HSE06 on r2SCAN geometries predicts that an O atom (bonded to 2 In and 1 Ga; 3.18 Å from the defect) at interstitial H (charge -1; as a hydroxyl; nearest metals Zn at 2.3 Å, In at 2.6 Å, In at 2.7 Å, In at 2.8 Å and Ga at 2.9 Å) in low-density amorphous InGaZnO4 (4.75 g/cm³) (remark: such values missed their lab check; a learned potential made the glass; metals trap two of the electrons, and in HSE06 such forms are almost never as stable as charge +1; includes a lasting rearrangement of the glass) has a ¹⁷O quadrupole coupling constant (C_Q) of 5.76 MHz.